DFT results

formula  space group  system  functional  remark  ²⁷Al isotropic hyperfine coupling constant [MHz]  b(²⁷Al) = (A∥ − A_iso)/2 [MHz]
theta-Al2O3  C2/m  N on O's site next to a vacancy of Al, charge +1, spin 1/2, on the Al site with 4 O at a mean 1.77 Å and the O site with 3 Al at a mean 1.83 Å, about C1 symmetry, nucleus: Al with 6 O at 1.83 to 2.00 Å, 2.7 Å from the atom with the most spin  DD-PBE0 on HSE06 geometries  the isotropic part lacks core polarization  33.4  3.71
AlN  -  Li(Al)–Ge(Al) pair, charge +1, spin 1, about C1 symmetry, nucleus: Al with 4 N at 1.86 to 1.90 Å, 4.61 Å from the atom with the most spin  HSE  the ground state is unsure; the isotropic part lacks core polarization  -14.0  0.61